{"compound": "tetragonal Au1 Ge1 Sr1 Zn2", "space_group": "I4mm", "method": "DFT (r2SCAN)", "density of states at the Fermi energy including spin-orbit interaction [per eV per atom]": 0.29}
{"compound": "RhAu3Sn6", "space_group": "P21/c", "method": "DFT (r2SCAN)", "density of states at the Fermi energy including spin-orbit interaction [per eV per atom]": 0.39}